We ran r²SCAN on a freestanding 1.64-nm-diameter nanowire oriented along the [111] direction of Mo [Im$\bar{3}$m] (37 atoms per repeat) and found that its mean bond-length relaxation (d$_{relaxed}$ − d$_{ideal}$)/d$_{ideal}$ from the ideal cut is -1.4 % and its maximum transverse internuclear separation d$_{max}$ in the wire is 15.0 Å.